DFT results

Within ωB97M(2)//PBE0-D3(BJ), the gas-phase reaction BMe2(iPr) → BHMe2 + propene (remark: the same calculation in ωB97M-V missed its lab check) is found to have a one-step activation enthalpy at 298 K of 137.0 kJ mol⁻¹.
An Au-for-Si substitution (AuSi) in GeSi3 in P-4m2, No. 115 (ordered alloy, host site 2g (neighbors: 2 × Si, 2 × Ge, ⟨d⟩ = 2.38 Å), growth limit of lowest defect formation energy, μ − μ(element) = -0.02 eV for Au and 0 eV for Si) was studied in r2SCAN with HSE06 band edges (remark: the defect may not keep this charge in a larger cell; not checked against measurements), where its defect formation energy at the valence band maximum (q = -2) equals 3.80 eV.
gaseous GaH(NH3) (name: amminehydridogallium) was studied in ωB97M-V//ωB97X-D3(BJ) (remark: not checked against measurements; the ion is at best metastable), where its VDE of the anion (dissociated into weakly bound fragments) equals 0.22 eV.
Within PBEsol, polar orthorhombic (Pca21) Hf0.5Zr0.5O2 with In on 18.8% of the cation sites and compensating vacancies on 4.69% of the O sites (unstressed, disorder represented by a single Hf13Zr13In6O61 quasirandom cell) (remark: not checked against measurements; the polar phase is strongly distorted; a more distorted form of the stress-free polar phase is lower) is found to have a mean optical dielectric constant of 5.23.